Computed values

At the rVV10 level, a free-standing 2D crystal of AlPSSi [P3m1] (1 monolayer) (remark: doubtful) shows an E$_{vac}$ − E$_{CBM}$ of 4.32 eV.
At the HLE16 level, a P$_\text{O}$ center (site 2 of 2) in GeO$_2$ [I$\bar{4}$] (substitution level 1/24) shows a total spin magnetic moment of the cell of 0.996 Bohr magnetons and a largest single-site spin moment (m$_{max}$) of 0.504 Bohr magnetons.
According to DFT-HSE06, CuO$_4$Y$_2$ [Cmce] has an electronic DOS in a window of about ±0.4 eV centered on the Fermi energy of 0.104 states/eV per atom.
At the DFT-HSE06 level, a (0001) slab of Co$_9$Nb$_2$Ta (slab thickness of about 12 Å, indexed in the ordered cell, Co atoms nearest the surface replaced with Al) shows an electronic DOS in a window of about ±0.2 eV centered on the Fermi energy of 0.288 states/eV per atom, a spin polarization P close to the Fermi level of 9.19 % and a largest single-site spin moment (m$_{max}$) of 1.605 Bohr magnetons.
According to HISS, a Co$_\text{Pd}$ center in Pd$_2$SbSn$_4$ [R$\bar{3}$m] (substitution level 1/8) has an electronic DOS in a window of about ±0.4 eV centered on the Fermi energy of 0.377 states/eV per atom.
At the DFT-r2SCAN level, CoFe$_4$MnNi$_2$Pd$_2$Pt$_2$ [Pm] shows an E$_f$ of -0.11 eV atom⁻¹.
At the DFT-r2SCAN level, Mn substituting for Mg (next to 4 Ir, 4 Li and 6 Mg) in Li2MgIr [P-43m] (1 in 8) shows a substitution energy of 0.01 eV.
At the DFT-r2SCAN level, a (110)-oriented MgTe$_2$Zn surface [I$\bar{4}$2d] (film thickness 15.5 Å) shows an E$_{vac}$ − E$_{CBM}$ of 3.15 eV.
According to HISS, F$_6$NiSn$_2$ [P$\bar{3}$] (remark: doubtful) has an average electron effective mass of 0.72 m₀.
According to DFT-r2SCAN, InGaAl2P2Sb2 [Cm] has a cell parameter a of 15.46 Å, a lattice parameter b of 4.160 Å, a lattice parameter c of 7.235 Å, a ρ of 4.373 g/cm³, a mean nearest-neighbor separation of 2.506 Å and an interaxial angle β in the conventional cell of 117.4 °.
According to OFR2, a neutral Ca$_\text{La}$ center in CaLaO$_6$Ti$_2$ [R32] (40-site supercell) has an electronic DOS in a window of about ±0.4 eV centered on the Fermi energy of 0.255 states/eV per atom.
According to SevenNet-l3i5 (machine-learned potential), an Ag$_\text{Ti}$ center in HfMoSi$_6$Ti [P2] (substitution level 1/4) has a substitution energy of 3.17 eV.
Experiment gives undoped SiO2 (quartz, P3121) a band gap of 9.0 eV (approximate). According to DFT-HSE06, Nb substituting for Si in SiO2 [P6322] (1 in 12) (remark: doubtful: the cell's symmetry or starting geometry may have kept it from a lower structure) has a calculated widest band gap in the vicinity of the Fermi level of 4.279 eV and a calculated energy separation between the highest filled and lowest empty states of 1.861 eV.
At the rVV10 level, a sheet of Fe2Te [P-3m1] (2 layers) shows a total magnetic moment per atom of 1.15 Bohr magnetons per atom.
According to vdW-DF-cx, a (100)-oriented GeNiSiTi surface [Pmn2$_1$] (film thickness 5.8 Å) has an E$_{vac}$ − E$_F$ of 4.33 eV.
According to DFT-r2SCAN, a neutral Ni$_\text{Ta}$ center in GeNiTa [P$\bar{6}$2m] (relative to the pure elements, supercell of 27 atoms) has a defect formation enthalpy ΔH$_f$ of 0.48 eV.
According to HISS, a Si$_\text{Sb}$ center (site 4 of 4) in Al$_5$As$_4$Ga$_3$Sb$_4$ [R3m] (substitution level 1/12) has a calculated widest band gap in the vicinity of the Fermi level of 0.726 eV and a calculated energy separation between the highest filled and lowest empty states of 0.000 eV.
According to DFT-HSE06, a Ca$_\text{La}$ center in Ge$_2$Ir$_2$LaMg [P$\bar{3}$m1] (substitution level 1/6) has an electronic DOS in a window of about ±0.4 eV centered on the Fermi energy of 0.365 states/eV per atom.
At the DFT-HSE06 level, the (110) surface of MnNi3Ga [C2/c] (7.8 Å film) shows an electronic DOS in a window of about ±0.2 eV centered on the Fermi energy of 0.300 states/eV per atom, a spin polarization P close to the Fermi level of -9.10 % and a largest single-site spin moment (m$_{max}$) of 4.136 Bohr magnetons.
According to PBEsol+DMFT, Mn4AlGa3Ge4 [I4mm] has a largest lasting magnetic moment of any d shell in the paramagnetic regime of 2.196 Bohr magnetons and a highest instantaneous on-site magnetic moment of the d electrons of 2.751 Bohr magnetons.
According to DFT-PBEsol, a Ti$_\text{Mn}$ center in Mn$_2$W [Fd$\bar{3}$m] (substitution level 1/16) has an electronic DOS in a window of about ±0.4 eV centered on the Fermi energy of 1.324 states/eV per atom.
According to r2SCAN+SOC, AuPt$_3$ [Pmmm] has an E$_f$ of 0.05 eV atom⁻¹.
According to GAM, a (100)-oriented MoPt$_4$ surface [I4/m] (film thickness 9.3 Å) (remark: doubtful: it includes the strain energy of another functional's geometry) has a surface energy γ of 2.41 J m-2.
At the MACE-MPA-0 (machine-learned potential) level, a C$_\text{N}$ center in CeLi$_2$N$_2$ [P$\bar{3}$m1] (substitution level 1/12) shows a substitution energy of 3.36 eV.
When undoped H3LiO6Se2 (Pc) is measured, the optical gap is 4.9 eV (single crystal, 298 K, approximate value, optical absorption edge). According to DFT-HSE06, a neutral Se$_\text{i}$ center in H$_3$LiO$_6$Se$_2$ [P1] (72-site supercell) has a calculated widest band gap in the vicinity of the Fermi level of 4.307 eV and a calculated energy separation between the highest filled and lowest empty states of 4.307 eV.
At the DFT-r2SCAN level, a (001)-oriented O$_4$SbV surface [P2$_1$/c] (film thickness 5.2 Å) (remark: not the ground state) shows a total magnetic moment per atom of 0.00 Bohr magnetons per atom.
According to DFT (LDA), a neutral Ag$_\text{Ga}$ center in Ag$_2$AlGaSe$_4$ [I$\bar{4}$] (relative to the pure elements, supercell of 32 atoms) (remark: doubtful: it includes the strain energy of another functional's geometry) has a defect formation enthalpy ΔH$_f$ of 2.64 eV.
At the DFT-PBEsol level, a Ga$_\text{B}$ center in B$_2$BeMg$_2$Rh$_5$ [P4/mbm] (substitution level 1/8) shows a substitution energy of 1.60 eV.
According to DFT-PBEsol, W substituting for Pa in PaP2 [P4/nmm] (1 in 8) has a substitution energy of 3.58 eV.
At the DFT (LDA) level, a free-standing 2D crystal of HNbS$_2$ [R3m] (3 layers thick) (remark: doubtful) shows a VBM depth below vacuum of 5.97 eV.
At the DFT-HSE06 level, Ba2CuO4 [I4/mmm] (remark: doubtful: the average over energy may be far from the value at the Fermi level itself, and can even change the other way) shows an electronic DOS in a window of about ±0.4 eV centered on the Fermi energy of 0.152 states/eV per atom.
At the r2SCAN+SOC level, the (100) surface of BaCu2HfSe4 [I222] (12.6 Å film) shows an E$_{vac}$ − E$_{CBM}$ of 3.86 eV.